Simulation summary

r2SCAN+SOC gives YScTe(100) (space group P4/nmm) (6.3 Å slab) a WF of 3.36 eV. TM gives v_Ga^{0} (site 5 of 8) in a sheet of ordered GaTe0.5Se0.25S0.25 (supercell size: 32 atoms) (remark: doubtful) an IP of 5.34 eV. LDA predicts that BeP2(001) (space group P41212) (4.2 Å slab) has an electron affinity χ of 4.38 eV. PET-OMAD-S (machine-learned potential) predicts that WAlO4(010) (space group P21/c) (9.0 Å slab) has a surface formation energy of 1.21 J/m^2. PBEsol gives Hf2TiMoN2(010) (space group Amm2) (14.9 Å slab) a mean density of states in a window of roughly ±0.2 eV centred on EF of 0.677 states/eV per atom. PBEsol predicts that RhCuZn6 (space group Pmm2) has a mean density of states in a window of roughly ±0.4 eV centred on EF of 0.295 states/eV per atom. r2SCAN+rVV10 predicts that MgSc3Ni2(110) (space group P4/mmm) (8.9 Å slab) has a mean density of states in a window of roughly ±0.2 eV centred on EF of 0.708 states/eV per atom. HSE06 gives Sr2Ta2O7(110) (space group C2/m) (16.7 Å slab) a surface formation energy of 0.56 J/m^2.